Calculated properties

ScGaN2 in R-3m
functional: r²SCAN+rVV10
atomic volume: 10.4 Å³/atom

NaZr2N3 in P-3m1
functional: DFT-HSE06
theoretical E_gap: 2.82 eV